DFT results

tetragonal Ru₂MoSi₆ in I4/mmm, #139
functional: MACE-MPA-0 (machine-learned potential)
remark: without LO-TO splitting
highest Γ-point phonon frequency: 389 cm^-1